First-principles data

crystal, space group, system, method, remark, result
amorphous SiO2 with 4.1 OH groups/nm², -, "O atom (in a molecule with no bond to the surface; bonded to H and S; donating an H bond to O) of intact adsorbed MeSO3H, coverage 0.69 per nm²", PBEsol ΔSCF on r²SCAN+rVV10 geometries, "not checked against measurements; one small patch, and a learned potential made the glass; the surface is metastable, as it has a lower form", core-level O 1s binding-energy shift (relative to O bonded to H and S in gaseous MeSO3H) -1.21 eV
(001)Si/SiO2 structure (model no. 3), -, O atom (bonded to 2 Si at 1.61 to 1.62 Å with an angle of 157°; 4.7 Å into the amorphous SiO2 from the interface) in a stack, HSE06 ΔSCF, atoms' shifts narrowly missed their lab check; one small model of the interface, O 1s core-level shift with respect to the mean binding energy in the a-SiO2 interior 0.14 eV
low-density amorphous InGaZnO4 (4.75 g/cm³), -, "O atom (neighbours Ga at 1.87 Å (which has 5 O), Ga at 1.87 Å (4 O), Ga at 1.96 Å (5 O)), defect-free, quenched sample 7", r²SCAN ΔSCF, not checked against measurements; a learned potential made the glass, O 1s core-level shift (CLS) from the mean O binding energy in the pristine film 0.52 eV
TaC(001)/m-HfO2(001)/TaC(001) stack, -, O atom (bonded to 4 Hf at 2.07 to 2.36 Å; 5.0 Å into the monoclinic HfO2(001) from the electrode's outer plane) in a stack, r²SCAN ΔSCF, atoms' shifts narrowly missed their lab check; one small model of the interface; the shift's zero is unsure by a few tenths of an eV, oxygen 1s binding energy minus its average over the monoclinic HfO2(001) region 3 to 5.5 Å away from the metal 0.36 eV
beta-Ga2O3, C2/m, "vacancy of Ga next to a vacancy of O, charge -1, on the Ga site with 4 O at 1.84 to 1.87 Å, the Ga site with 4 O at 1.84 to 1.87 Å, the O site with 3 Ga at 1.84 to 1.94 Å and the Ga site with 4 O at 1.84 to 1.87 Å, atom: O with 3 Ga at 1.89 to 1.94 Å, 2.0 Å from the defect", r²SCAN ΔSCF, such values missed their lab check, "O 1s binding energy shift with respect to the corresponding site in the pristine bulk -1.65 eV; O 1s core-level shift with respect to the site-averaged pristine bulk value -1.54 eV; O 1s BE shift due to initial-state effects, relative to the same lattice site in the pristine bulk -1.72 eV; screening contribution to the O 1s binding-energy shift with respect to the corresponding site in the pristine crystal 0.07 eV"
"4H-SiC(0001), with one H on each top Si atom", -, "O atom (in H2O, which has no bond to the surface; bonded to 2 H; accepting an H bond from O) of reacted H2O2 (split into OH (with H from the slab, on Si) and H2O (with no bond to the surface)), coverage 1.02 per nm²", HSE06 ΔSCF on r²SCAN+rVV10 geometries, not checked against measurements; other products may be lower, O 1s CLS vs. gaseous H2O2 (O site bonded to H and O) -1.63 eV
amorphous indium zinc oxide with an atomic In:Zn ratio of 5:1, -, O atom (of those within 4 Å) whose 1s level changes most at an O vacancy (charge +2), LAK ΔSCF on r²SCAN geometries, "not checked against measurements; a learned potential made the glass; without the cell's charged background, about 0.2 eV higher per unit of positive charge; some sites aren't minima in HSE06; some sites include a lasting rearrangement of the glass", "average O 1s binding energy shift of 8 sites with respect to the O average in the defect-free film 0.41 eV; O 1s core-level binding energy shift relative to the O average in the defect-free film (minimum over 8 sites) -0.17 eV; O 1s binding energy minus its mean over O atoms in the defect-free film, highest of 8 sites 0.82 eV"
bare TiO2 anatase (101) surface, -, "O atom (bonded to H and C; donating an H bond to O) of intact adsorbed HCOOH, coverage 0.86 per nm²", r²SCAN ΔSCF on r²SCAN+rVV10 geometries, not checked against measurements, O 1s CLS vs. gaseous HCOOH (O site bonded to H and C) -1.57 eV; initial-state part of the O 1s shift (relative to O bonded to H and C in gaseous HCOOH) 0.36 eV; final-state (screening) part of the O 1s shift (relative to O bonded to H and C in gaseous HCOOH) -1.93 eV